Calculated properties

Formula, Space group, System, Theory, Remark, Result
MoSi2 (molybdenum disilicide), "I4/mmm, no. 139", "cleavage along a (001) plane doped with Ta at Mo sites, C11b structure with 2.44 Ta atoms per nm² (equivalently 1 per 4 2D primitive cells), neutral cell, separation between planes 1.33 Å apart, both cleavage faces terminated by Si", r2SCAN+rVV10 on r2SCAN geometries, not checked against measurements, "change in the relaxed work of separation per Ta atom (its segregation energy from the crystal to the new surface, negative if it embrittles) -0.32 eV; relative change in the relaxed work of separation (from the pure crystal's) -2.2 %; relaxed work of separation (both faces together) 5.35 J/m²"
Pt2Si (diplatinum silicide), "I4/mmm, no. 139", "freestanding 3.08-nm-thick (001)-oriented thin film, 21-layer slab, Si-terminated on both sides", r2SCAN, not checked against measurements, "excess energy over the bulk crystal (0 K, surplus atoms referred to diamond Si) 0.068 eV/atom; excess energy per nominal surface area (0 K, surplus atoms referred to diamond Si) 1.08 J/m²"
alpha-quartz silica, "P3221, no. 154", "(Sn_Si + F_O) complex, charge-state-specific ground-state geometry", HSE06, the supercell may bias an open shell's anisotropy; not checked against measurements, transition level above the valence band top at a hydrostatic volume change of -1.5% (+1/0) 3.739 eV; transition level above the valence band top at a hydrostatic volume change of +1.5% (+1/0) 3.574 eV; transition level above the valence band top at -2% biaxial strain in the (001) plane (+1/0) 3.848 eV; transition level above the valence band top at +2% biaxial strain in the (001) plane (+1/0) 3.414 eV; transition level above the valence band top at -1% strain under uniaxial stress along [100] in the most favourable orientation (+1/0) 3.742 eV; transition level above the valence band top at +1% strain under uniaxial stress along [100] in the most favourable orientation (+1/0) 3.615 eV
"MoO2Cl2 adsorbed on bare diamond(100), with symmetric dimers (2×1)", -, "coverage 0.99 per nm², intact", ωB97M-V//r2SCAN+rVV10, "the same calculation in r2SCAN+rVV10 missed its lab check; partly dissociated, with a bond stretched by over 18%", adsorption energy (negative if bound) -3.23 eV
amorphous GeSe2, -, "reaction Ge-Se + HBr → Ge-Br + H-Se of one molecule with one Ge-Se bond, at one 2.51 Å bond picked as typical, with the attacked Ge bonded to 3 Se and 1 Ge, and the leaving Se to 3 Ge at angles of 105° and 111° to the bond", rev-vdW-DF2 on r2SCAN+rVV10 geometries, not checked against measurements; a learned potential made the glass, energy of the molecule beside the bond before it reacts (relative to the free gas and the empty glass) -0.54 eV
amorphous indium gallium zinc oxide with an atomic ratio of In:Ga:Zn = 2:3:1, -, "O atom (bonded to 2 In, 1 Ga and 1 Zn at 1.97 to 2.41 Å), melt-quench model no. 4, without defects", r2SCAN, such values missed their lab check; a learned potential made the glass, quadrupole coupling C_Q of ¹⁷O 5.65 MHz; field-gradient asymmetry η 0.23
Ti(CH3)Cl3(a) → Ti(CH3)Cl2(a) + Cl(a) on the Al-terminated (110) face of Al3Ti, -, -, r2SCAN+rVV10//rev-vdW-DF2, this method puts whole depositions too far uphill; may include the slab's own magnetism, reaction energy (each species adsorbed separately) 0.30 eV
interstitial H in amorphous Sn-Zn oxide (Sn:Zn = 1:2), -, mean over samples, HISS + transition-state theory with r2SCAN prefactors, "a learned potential made the glass; the activation energy is too high, to judge by measurements on In-Ga-Zn oxides", "log10 of the defect's diffusivity in cm²/s (charge +1, at 100 °C) -18.3; log10 of the defect's diffusivity in cm²/s (charge +1, at 200 °C) -14.7; log10 of the defect's diffusivity in cm²/s (charge +1, at 300 °C) -12.4; log10 of the defect's diffusivity in cm²/s (charge +1, at 400 °C) -10.7"
pristine AlN(10-10), -, "ordered monolayer of the phosphonic acid C11H25O4P (R-PO(OH)2 → RPO3H* + H*, R = 11-hydroxyundecyl, H* on a surface anion), areal density 2.59 nm⁻², 2-molecule supercell", optB88-vdW on rev-vdW-DF2 geometries, "not checked against measurements; protons moved, so the layer isn't quite the equation's product", "reaction energy per molecule (from the uncoated surface and the gas, negative if favourable) -7.88 eV"
Si(100)-(2×1) with one Si–OH and one Si–H on every dimer (same-side OH ordering along the row), -, "reaction O-H* + O-SiH2(NEt2)* → (O)2SiH2* + HNEt2 (later ligand exchange; following O-H* + SiH2(NEt2)2 → O-SiH2(NEt2)* + HNEt2; the grafted Si is bonded to one O of the surface), in-plane supercell area of 1.18 nm²", r2SCAN+rVV10, not checked against measurements; may be largely strain, "reaction energy (to the separated products) 0.26 eV; reaction energy (to the adsorbed products, before desorption) -0.11 eV; desorption energy of the gaseous product 0.37 eV"
pristine rutile GeO2(110) after adsorption of 3.7 HF/nm², -, "reaction HF(g) → HF(surface, split or whole), surface area of 1.07 nm² per cell", rev-vdW-DF2//r2SCAN+rVV10, not checked against measurements; sensitive to the slab's thickness, mean reaction energy (from zero up to this coverage) -1.46 eV; mean reaction energy (from 2.8 per nm² up to this coverage) -1.14 eV
"substitutionally Nb-doped MgZnO2 (Pmc21, 12.5% of Mg sites, 2.6×10²¹ cm⁻³)", -, "ordered alloy phase, periodic dopants in the neutral charge state, undoped r2SCAN lattice vectors, spin-orbit effects omitted", r2SCAN, not checked against measurements, mean energy of the lowest majority-spin Nb d level in the conduction band (above the valence band edge) 3.35 eV; bottom of the lowest majority-spin Nb d level in the conduction band (above the valence band edge) 3.27 eV; top of the lowest majority-spin Nb d level in the conduction band (above the valence band edge) 3.46 eV; filling of the lowest majority-spin Nb d level in the conduction band 100 %; share on Nb of the lowest majority-spin Nb d level in the conduction band 78 %